DFT results

Si(110) with hydrogen termination, reaction Ga(CH3)3(g) + H* → Ga(CH3)2* + CH4(g) (exchange with a surface group; the two bonds swap partners) at a surface Si atom, A_cell = 1.25 nm²
functional: r2SCAN+rVV10
new Ga-Si bond length in the product: 2.41 Å